{"compound": "NH2-covered SiO2(101) in the α-cristobalite phase with an areal density of 4.9 NH2/nm²", "system": "tetrakis(ethylmethylamido)hafnium adsorbed, 1.63 nm² of surface per supercell", "method": "r²SCAN+rVV10", "remark": "the slab has a lower form; the surface is metastable, as it has a lower form", "shortest distance from the molecule's Hf to the surface's N [Å]": 2.61, "net Bader charge of the adsorbed molecule [e]": -0.02}
{"compound": "clean TiN (100) facet", "system": "bis(ethylcyclopentadienyl)ruthenium adsorbed on a full inhibitor layer of diethyl disulfide (bound by Et2S2 → 2 C2H5S*; 2.8 per nm²), less one molecule per cell,, 10 Pa gas pressure, 1.78 nm² cell", "method": "transition-state theory on rev-vdW-DF2//r²SCAN+rVV10", "remark": "not checked against measurements; with estimated vibrations", "log10 of the equilibrium fractional coverage by the intact molecule, ignoring reactions (250 °C)": -8.6}